Calculated properties

Calculations on monoclinic NiMnLa$_{2}$O$_{6}$ with r2SCAN+rVV10 yield a maximum local spin moment of 2.760 Bohr magnetons. When NiMnLa2O6 (double perovskite) is measured, the ordered moment is 3 μB (ceramic, for Mn, neutron diffraction). Calculations on the neutral $\mathrm{Ta_{Mo}}$ defect (next to 6 Se) in ordered TaMoSe$_{2.5}$Te$_{1.5}$ in P3m1 (36-site supercell) with HISS yield a maximum local spin moment of 0.551 Bohr magnetons. With DFT-r2SCAN, we obtain for Ga$_{3}$In$_{12}$SiN$_{14}$ in I$\bar{4}$ a maximum local spin moment of 0.256 Bohr magnetons. Calculations on Ru substituting for Ta in Ba2BiTaO6 in C2/m (1 in 4) with DFT-r2SCAN (remark: doubtful) yield a maximum local spin moment of 1.825 Bohr magnetons. With DFT-PBEsol, we obtain for RuIrCo in I4mm (remark: doubtful) a maximum local spin moment of 1.045 Bohr magnetons. With DFT-r2SCAN, we obtain for NiFeK$_{2}$Cl$_{6}$ in C2 a maximum local spin moment of 3.576 Bohr magnetons. With optPBE-vdW, we obtain for In$_{5}$Cu$_{10}$B$_{5}$Se$_{19}$Br in P1 (remark: doubtful: the moment doesn't fit the electron count, so bands are partly filled on this k-mesh) a maximum local spin moment of 0.187 Bohr magnetons. With DFT (LDA), we obtain for In$_{10}$Sc$_{2}$CN$_{11}$ in P1 a maximum local spin moment of 0.380 Bohr magnetons. Calculations on Cr substituting for Bi in Bi2O2Se in I4/mmm (1 in 10) with DFT-r2SCAN (remark: doubtful: the result may have an error that comes from the set-up or the analysis) yield a maximum local spin moment of 2.719 Bohr magnetons. With TASK, we obtain for BiMnSe$_{2}$I in C2/m (remark: not the ground state) a maximum local spin moment of 4.507 Bohr magnetons. With SOGGA, we obtain for a 2D form of MnCa$_{2}$I$_{6}$ in P$\bar{3}$1m (number of layers: 1) a maximum local spin moment of 4.375 Bohr magnetons. Calculations on Sn$_{2}$VBaF$_{8}$ (010) in P$\bar{1}$ (16.5 Å thick film) with DFT-PBEsol yield a maximum local spin moment of 2.194 Bohr magnetons.